Computed values

ZrTaVSi6 (P2) by r2SCAN+rVV10 -> near-Fermi-level density of states (DOS, window half-width ≈ 0.2 eV) 0.249 states/eV per atom
CoSe (P63/mmc), under an applied pressure of 3 GPa by DFT (PBEsol) -> volume change -1.812 %